{"formula": "tetragonal HfZrGe2S2", "sg": "No. 99", "case": "neutral sulfur on the germanium site (S_Ge), 24-atom cell, chemical potentials of the pure elements", "xc": "TPSS", "remark": "doubtful: it includes the strain energy of another functional's geometry", "E_f [eV]": 0.31}
{"formula": "(11-20) hexagonal CoAg2Sn2 surface", "sg": "No. 187", "case": "film 8.8 angstroms in thickness", "xc": "r2SCAN+rVV10", "average DOS within approximately ±0.2 eV of the Fermi level [states/eV per atom]": 0.577}
{"formula": "(11-20) trigonal In2AlSb2As surface", "sg": "No. 156", "case": "film 4.4 angstroms in thickness", "xc": "HSE06", "E_vac − E_VBM [eV]": 5.40}
{"formula": "1T-PtSSe", "case": "chlorine at the sulfur position (Cl_S), dopant: Cl, 11.1%", "xc": "PBE+D3(BJ)", "lattice parameter a [Å]": 3.681, "lattice constant c [Å]": 4.797, "⟨d⟩ from the doped site to its 3 NNs [Å]": 2.588, "ΔV/V (per-atom volumes) [%]": 1.993}